Computed values

Task: estimate the PET-OMat-S (machine-learned potential) result for WRu2Ge (P4/mmm).
Answer: atomic volume 14.4 A^3/atom

Task: estimate the DFT (r2SCAN) result for GaAl3N3As (Cm) (external pressure of 4 GPa).
Answer: d_max from N to its first coordination shell 2.104 Å and ΔV/V_0 -2.722 %

Task: estimate the optB86b-vdW result for HfZnIn2 (P4/mmm).
Answer: E_form -0.14 eV per atom

Task: estimate the LAK result for Ta2Pd3Ag (P4mm).
Answer: N(E) within ~0.2 eV of E_F 0.551 states/eV per atom

Q: What does optB86b-vdW give for InAl2AsSb2 (P3m1)?
A: The atomic volume is 29.4 A^3/atom.

Task: estimate the DFT (r2SCAN) result for ZnSn2 (C2/m).
Answer: N(E) within ~0.2 eV of E_F 0.456 states/eV per atom, ⟨v_F⟩ 11.92 10⁵ m/s, Drude plasma energy ħω_p averaged over directions 10.08 eV and orientation-averaged ρλ product 7.230 10⁻¹⁶ Ω m²

Task: estimate the MS0 result for Mo2SSe2Te (R3m).
Answer: calculated E_g (direct) 0.662 eV

Task: estimate the DFT (r2SCAN) result for Ti4RhPd (P4/mmm) (-3% biaxial strain in the (001) plane, other dimensions held).
Answer: N(E) within ~0.2 eV of E_F 0.557 states/eV per atom, strain energy per atom 34.14 meV atom⁻¹ and mean in-plane normal stress in the tension-positive convention -12.58 GPa

Task: estimate the DFT (PBEsol) result for NiCuAl2 (P4/mmm).
Answer: atomic volume 12.2 A^3/atom

Q: What does MACE-MPA-0 (machine-learned potential) give for ordered In0.2Ga0.8P0.4Sb0.6 (I-4m2)?
A: The shear modulus (VRH average) is 28.51 GPa, the VRH Young's modulus is 73.25 GPa, the C11 is 99.53 GPa, the C12 is 23.69 GPa, the C13 is 46.05 GPa and the C33 is 79.63 GPa.

Q: What does MACE-MPA-0 (machine-learned potential) give for ordered Al0.5In0.25Ga0.25P0.25Sb0.75 (Amm2)?
A: The atomic volume is 29.0 A^3/atom.

Q: What does DFT (r2SCAN) give for KHClI (Pm) (external pressure of 2 GPa)?
A: The static ε_r is 9.4.

Q: What does DFT (r2SCAN) give for Li4CuNBrCl (Imm2) (under biaxial strain of -0.5% in the (010) plane)?
A: The unit cell dimension a is 3.630 Å, the b is 6.139 Å, the c is 11.69 Å, the mass density is 2.814 g cm⁻³, the average nearest-neighbor distance is 2.092 Å and the d_min(Li–first shell) is 1.974 Å.

Q: What does DFT (PBEsol) give for ordered Y2As0.5Sb0.5Bi (P2/m) (lattice parameters set to Sc4AsSbBi2 values) (remark: without LO-TO splitting)?
A: The maximum zone-center phonon frequency (no LO-TO splitting) is 238 1/cm.

Task: estimate the DFT (r2SCAN) result for NbCd2 (P6/mmm).
Answer: atomic volume 19.5 A^3/atom

Task: estimate the DFT (PBEsol) result for CsAuBr6 (R-3) (remark: doubtful).
Answer: effective mass of electrons 1.35 m_e